| crystal | case | functional | remark | initial-state Si 2p core-level shift (CLS) in binding energy vs. pristine bulk, mean over 3 atoms 3.0 Å from the defect centre [eV] | initial-state Si 2p core-level shift (CLS) in binding energy vs. pristine bulk, mean over 3 atoms 3.2 Å from the defect centre [eV] | initial-state Si 2p core-level shift (CLS) in binding energy vs. pristine bulk, mean over 4 atoms 4.0 Å from the defect centre [eV] | initial-state Si 2p core-level shift (CLS) in binding energy vs. pristine bulk, mean over 3 atoms 4.1 Å from the defect centre [eV] | initial-state Si 2p core-level shift (CLS) in binding energy vs. pristine bulk, mean over 6 atoms 4.9 Å from the defect centre [eV] |
|---|---|---|---|---|---|---|---|---|
| c-Si | substitutional Ge impurity next to a substitutional In impurity (GeSi–InSi), q = -1 | r2SCAN | such values missed their lab check; one k-point can split like atoms by about 0.3 eV; the frozen core may make Si's shifts 10 to 20% too large | -0.29 | -0.77 | -0.23 | -0.32 | -0.29 |